InAlO3 (R32) | DFT-PBE | crystallographic density Dx: 5.777 g/cm³ | average nearest-neighbor distance: 1.991 Å | a-axis lattice constant: 5.240 Å | cell length c: 13.76 Å | average distance from Al to its 6 nearest neighbors: 1.972 Å
Hf3ZrSi4C8 (Cm) | DFT-PBEsol | crystallographic density Dx: 6.870 g/cm³ | average nearest-neighbor distance: 1.954 Å | a-axis lattice constant: 21.63 Å | b-axis lattice constant: 3.290 Å | cell length c: 5.817 Å | conventional unit-cell parameter β: 102.8 °
Sn2SiGeO8 (Imm2) | DFT-PBEsol | crystallographic density Dx: 6.184 g/cm³ | average nearest-neighbor distance: 1.862 Å | a-axis lattice constant: 6.440 Å | b-axis lattice constant: 6.470 Å | cell length c: 6.008 Å | average distance from Ge to its 6 nearest neighbors: 1.929 Å
Pt2STeSe2 (P3m1) | PBE+D3(BJ) | crystallographic density Dx: 9.800 g/cm³ | average nearest-neighbor distance: 2.534 Å | a-axis lattice constant: 3.803 Å | cell length c: 9.575 Å | average distance from Se to its 3 nearest neighbors: 2.540 Å | average distance from Te to its 3 nearest neighbors: 2.622 Å